According to r2SCAN-D4//ωB97X-D3(BJ), the electron-attachment-induced fragmentation of vapor-phase YI2 into YI⁻ and neutral I (remark: not checked against measurements; includes a large, rough spin-orbit shift) has a 0 K thermochemical limit for the reaction of 2.75 eV.

According to PBE0-D3(BJ)//ωB97X-D3(BJ), the gas-phase dissociative ionization e⁻ + NbOF → NbO + F⁺ + 2 e⁻ (remark: not checked against measurements) has a 0 K thermochemical limit for the reaction of 23.06 eV.

At the ωB97M-V//ωB97X-D3(BJ) level, the dipolar dissociation (DD) channel e⁻ + Co(SiH3)(CO)4 → [SiH3]⁻ + [Co(CO)4]⁺ + e⁻ (gas phase) (remark: not checked against measurements; far from the other functionals; the double hybrid and the other functionals disagree; a ground state's spin is unsure) shows a 0 K thermochemical limit for the reaction of 7.88 eV.

According to r2SCAN-D4//ωB97X-D3(BJ), the gas-phase dissociative ionization e⁻ + InMe2(NiPr2) → InMe2⁺ + NiPr2 + 2 e⁻ (remark: not checked against measurements) has a 0 K thermochemical limit for the reaction of 8.27 eV.

According to CCSD(T)//ωB97X-D3(BJ), the gas-phase dissociative electron attachment e⁻ + SiF3(OSiH3) → SiF3⁻ + SiH3O (remark: not checked against measurements) has a 0 K thermochemical limit for the reaction of 3.92 eV.

At the B2GP-PLYP-D3(BJ)//ωB97X-D3(BJ) level, electron-impact dissociative attachment of HfCl4(CO) gas forming HfCl3(CO) and Cl⁻ (remark: not checked against measurements) shows a 0 K thermochemical limit for the reaction of 1.21 eV.

According to PBE0-D3(BJ)//ωB97X-D3(BJ), the gas-phase dissociative electron attachment e⁻ + BCl(OEt) → B(OEt) + Cl⁻ (remark: not checked against measurements) has a 0 K thermochemical limit for the reaction of -0.10 eV.

According to PBE0-D3(BJ)//ωB97X-D3(BJ), the gas-phase dissociative ionization e⁻ + GeFCl2 → GeCl2⁺ + F + 2 e⁻ (remark: not checked against measurements) has a 0 K thermochemical limit for the reaction of 13.17 eV.

According to r2SCAN-D4//ωB97X-D3(BJ), the electron-attachment-induced fragmentation of vapor-phase SnF2(OH) into SnF(OH)⁻ and neutral F (remark: not checked against measurements) has a 0 K thermochemical limit for the reaction of 2.04 eV.

According to B2GP-PLYP-D3(BJ)//ωB97X-D3(BJ), the gas-phase ion-pair formation e⁻ + WO2(OMe)2 → WO(OMe)2⁺ + O⁻ + e⁻ (remark: not checked against measurements) has a 0 K thermochemical limit for the reaction of 12.83 eV.

According to ωB97M-V//ωB97X-D3(BJ), the capture of a free electron by vapor-phase HfCl3(OCH2CF3) with dissociation to HfCl3⁻ + OCH2CF3 (remark: not checked against measurements) has a 0 K thermochemical limit for the reaction of 4.03 eV.

According to CCSD(T)//ωB97X-D3(BJ), the gas-phase dissociative ionization e⁻ + AlMe(nBu) → Al(nBu)⁺ + CH3 + 2 e⁻ (remark: not checked against measurements) has a 0 K thermochemical limit for the reaction of 9.17 eV.

According to ωB97M-V//ωB97X-D3(BJ), the gas-phase dissociative electron attachment e⁻ + GaCl(NMe2)2 → Ga(NMe2)2⁻ + Cl (remark: not checked against measurements) has a 0 K thermochemical limit for the reaction of 2.89 eV.

At the B2GP-PLYP-D3(BJ)//ωB97X-D3(BJ) level, electron-impact dissociative attachment of MoO(NH2)2 gas forming Mo(NH2)2 and O⁻ (remark: not checked against measurements; a ground state's spin is unsure) shows a 0 K thermochemical limit for the reaction of 5.44 eV.

According to PBE0-D3(BJ)//ωB97X-D3(BJ), electron-impact dissociative attachment of RuHCl gas forming RuH and Cl⁻ (remark: not checked against measurements; a ground state's spin is unsure) has a 0 K thermochemical limit for the reaction of -0.03 eV.

According to r2SCAN-D4//ωB97X-D3(BJ), the process ZrCl4(OH2)(g) + e⁻ → ZrCl3(OH2)(g) + Cl⁺(g) + 2e⁻ (remark: not checked against measurements) has a 0 K thermochemical limit for the reaction of 17.84 eV.

At the CCSD(T)//ωB97X-D3(BJ) level, the gas-phase dissociative electron attachment e⁻ + SnMe2 → SnMe + CH3⁻ (remark: not checked against measurements) shows a 0 K thermochemical limit for the reaction of 2.31 eV.

At the B2GP-PLYP-D3(BJ)//ωB97X-D3(BJ) level, H-atom loss on electron ionization of gaseous Hf(O)H (products: HfO⁺ + H + 2 e⁻) (remark: not checked against measurements) shows a 0 K thermochemical limit for the reaction of 9.89 eV.

At the PBE0-D3(BJ)//ωB97X-D3(BJ) level, the gas-phase dissociative ionization e⁻ + IrMeF → IrMe⁺ + F + 2 e⁻ (remark: not checked against measurements; a ground state's spin is unsure) shows a 0 K thermochemical limit for the reaction of 12.24 eV.

According to B2GP-PLYP-D3(BJ)//ωB97X-D3(BJ), the electron-attachment-induced fragmentation of vapor-phase RuCl(NH2) into Ru(NH2)⁻ and neutral Cl (remark: not checked against measurements; a ground state's spin is unsure) has a 0 K thermochemical limit for the reaction of 3.39 eV.

According to PBE0-D3(BJ)//ωB97X-D3(BJ), the gas-phase dissociative ionization e⁻ + iBu → CH3CH(CH)CH3⁺ (rearranged) + H + 2 e⁻ (parent molecule: isobutyl radical) (remark: not checked against measurements) has a 0 K thermochemical limit for the reaction of 10.09 eV.

According to PBE0-D3(BJ)//ωB97X-D3(BJ), the gas-phase dissociative ionization e⁻ + MgCl(OtBu) → MgCl + OtBu⁺ (rearranged) + 2 e⁻ (remark: not checked against measurements) has a 0 K thermochemical limit for the reaction of 9.76 eV.

At the ωB97M-V//ωB97X-D3(BJ) level, Cl-atom loss on electron ionization of gaseous ReCl2 (products: ReCl⁺ + Cl + 2 e⁻) (remark: not checked against measurements) shows a 0 K thermochemical limit for the reaction of 12.39 eV.

At the ωB97M-V//ωB97X-D3(BJ) level, the Hf⁺ + NH2 + 2e⁻ product channel in the electron ionization of gas-phase Hf(NH2) (remark: not checked against measurements; spin-contaminated; an atom's spin-orbit lowering may be too small) shows a 0 K thermochemical limit for the reaction of 10.86 eV.

At the ωB97M-V//ωB97X-D3(BJ) level, the gas-phase dissociative electron attachment e⁻ + SnMeI → SnMe⁻ + I (remark: not checked against measurements) shows a 0 K thermochemical limit for the reaction of 1.88 eV.

At the B2GP-PLYP-D3(BJ)//ωB97X-D3(BJ) level, the gas-phase dissociative ionization e⁻ + RuMe(CO) → RuMe⁺ + CO + 2 e⁻ (remark: not checked against measurements; a ground state's spin is unsure) shows a 0 K thermochemical limit for the reaction of 9.71 eV.

According to B2GP-PLYP-D3(BJ)//ωB97X-D3(BJ), the gas-phase ion-pair dissociation e⁻ + CF3COF → CF2CFO⁺ + F⁻ + e⁻ (parent molecule: trifluoroacetyl fluoride) (remark: not checked against measurements) has a 0 K thermochemical limit for the reaction of 11.07 eV.

According to B2GP-PLYP-D3(BJ)//ωB97X-D3(BJ), the gas-phase dissociative ionization e⁻ + SeMe(vinyl) → Se(vinyl)⁺ (rearranged) + CH3 + 2 e⁻ (remark: not checked against measurements; a ground state's spin is unsure) has a 0 K thermochemical limit for the reaction of 10.99 eV.

According to r2SCAN-D4//ωB97X-D3(BJ), the gas-phase dissociative electron attachment e⁻ + NH3 → NH2 + H⁻ (remark: not checked against measurements) has a 0 K thermochemical limit for the reaction of 3.68 eV.

At the ωB97M-V//ωB97X-D3(BJ) level, electron-impact dissociative attachment of ZnHF gas forming ZnH and F⁻ (remark: not checked against measurements) shows a 0 K thermochemical limit for the reaction of 2.14 eV.

According to PBE0-D3(BJ)//ωB97X-D3(BJ), the gas-phase ion-pair formation e⁻ + InCl2(OEt) → InCl(OEt)⁺ + Cl⁻ + e⁻ (remark: not checked against measurements) has a 0 K thermochemical limit for the reaction of 7.67 eV.

According to ωB97M-V//ωB97X-D3(BJ), the gas-phase dissociative electron attachment e⁻ + B(OEt) → B⁻ + OEt (remark: not checked against measurements; a structure keeps a stray imaginary mode) has a 0 K thermochemical limit for the reaction of 5.96 eV.